r²SCAN run on Pt₂ZnGa₂(100) surface [P4/mbm], 13.9 Å thick film finished: work function φ = 4.95 eV
vdW-DF run on ZrTiTe₄ [P2/m], neutral V_Ti, 48 atoms per supercell, pure elements as reference (remark: doubtful: it includes the strain energy of another functional's geometry) finished: E_form = 3.22 eV
GGA-PBEsol run on W₇Cr₆(101̄1) surface [R3̄m], 12.4 Å thick film finished: surface energy = 3.59 J m-2
GGA-PBEsol run on Mg2La3Pt2AuIn [Amm2] finished: average DOS within approximately ±0.2 eV of the Fermi level = 0.695 states/eV per atom
r²SCAN run on BaInGe [P3m1], (11-20) surface, 9.1 Å film finished: surface energy = 0.64 J m-2
DFT-LDA run on Fe₃Al₂Si₃ [P1̄], Na_Fe (8-fold site), 1 out of 18 finished: maximum local spin moment = 0.390 Bohr magnetons
PET-OMAD-S (machine-learned potential) run on Sr₃Ca₃V₄O₁₄ [Cmmm] finished: incompressibility = 165 GPa
r²SCAN+SOC run on TiIr₃ [P6₃/mmc], Nb_Ti, 1 out of 6 finished: substitutional energy = 0.20 eV
r²SCAN run on TiNb7Al4C4 [P3m1], Mo substituting for Nb (site 3 of 7), 3.57% Mo finished: unit-cell parameter a = 3.092 angstrom, lattice constant c = 27.85 angstrom, average distance from the impurity site to the 3 nearest atoms = 2.148 angstrom, change in cell volume per atom = -0.385 %
r²SCAN run on GeSi₂ [Pm] finished: calculated widest DOS gap near the Fermi level EF = 0.676 eV, calculated highest occupied to lowest unoccupied eigenvalue gap = 0.676 eV
r²SCAN run on MgCO₃ [P321], neutral Cᵢ, supercell of 45 atoms finished: largest displacement of a host atom = 1.001 angstrom
SevenNet-0 (machine-learned potential) run on MgScSe₂ [P3̄m1], Cl_Se (next to 3 Mg and 3 Sc), 1 out of 18 finished: substitutional energy = 0.51 eV
HSE run on YRu₂Ge₂ [I4/mmm], Si_Ge, 1 out of 10 finished: average DOS within approximately ±0.4 eV of the Fermi level = 0.362 states/eV per atom
r²SCAN+SOC run on Sn₄Si₄CGe₇ [P1], Ga_Si (site 4 of 4), 1 out of 8 finished: substitutional energy = -0.09 eV
r²SCAN run on Rh2Ni5Al7 [P2/m], neutral Al vacancy (site 4 of 4), 28-atom cell, from the pure elements finished: E_form = 2.61 eV
r²SCAN+SOC run on RuH [Fm-3m], (110) surface, 5.6 Å film finished: average DOS within approximately ±0.2 eV of the Fermi level = 0.696 states/eV per atom
SG4 run on La2CuAl6Si4 [R-3m], Ca substituting for La, 1 in 8 finished: average DOS within approximately ±0.4 eV of the Fermi level = 0.287 states/eV per atom
GGA-PBEsol run on Mo₅Pt₄ [I4/mmm] finished: incompressibility = 288 GPa
DFT-LDA run on Ta₂Nb₃Ge [Cmmm] finished: average DOS within approximately ±0.4 eV of the Fermi level = 0.896 states/eV per atom
GGA-PBEsol run on BaSrHf₂O₆ [Pm] finished: maximum zone-centre phonon frequency ω_max of the modelled cell = 779.0 cm-1
GGA-PBEsol run on Mg₄Ag₅Zn(110) surface [P4/mmm], 6.9 Å thick film finished: average DOS within approximately ±0.2 eV of the Fermi level = 0.332 states/eV per atom
GAM run on Rb₃NaW₂O₈ [P3̄m1], As_O (2-fold site), 1 out of 16 (remark: doubtful: the cell's symmetry or starting geometry may have kept it from a lower structure) finished: calculated widest DOS gap near the Fermi level EF = 2.356 eV, calculated highest occupied to lowest unoccupied eigenvalue gap = 0.000 eV
r²SCAN run on SrPdP(100) surface [I4₁md], 6.3 Å thick film finished: average distance from each atom to its closest neighbor = 2.583 angstrom, height difference between the highest and lowest nuclei in the film = 4.716 angstrom, separation of the closest pair of atoms = 2.332 angstrom
HSE run on In2B5N7 [Cm] (remark: doubtful: this method may have relaxed the cell to another structure than the given one) finished: calculated widest DOS gap near the Fermi level EF = 2.173 eV, calculated highest occupied to lowest unoccupied eigenvalue gap = 2.173 eV